Computed values

4H-SiC [P63mc], vanadium at the silicon position neighboring chlorine at the carbon position, 4H polytype, charge +1, spin 3/2, on the quasi-cubic site of C and the quasi-cubic site of Si, about Cs symmetry, nucleus: V with 4 C at 1.98 to 2.43 Å and 1 Cl at 2.35 Å, part of the defect and with the most spin by r2SCAN on HSE06 geometries (remark: transition-metal guests' couplings missed their lab check; the orbital term is left out, and may be large) → isotropic ⁵¹V hyperfine coupling a -35.6 MHz, axial ⁵¹V hyperfine coupling b (A∥ = a + 2b) 24.8 MHz